Calculated properties

tetragonal ordered Ga0.2Al0.8P in I-4, (001)-plane biaxial strain: +0.8% by HSE06 -> calculated band gap E_g 2.2 eV
tetragonal Ra2AuInO4 (radium gold indium oxide) in P4/mmm, (110)-plane biaxial strain: +1.5% by PET-MAD-S 1.6 (machine-learned potential) -> strain energy per atom 4.024 meV atom⁻¹, mean in-plane normal stress in the tension-positive convention 2.206 GPa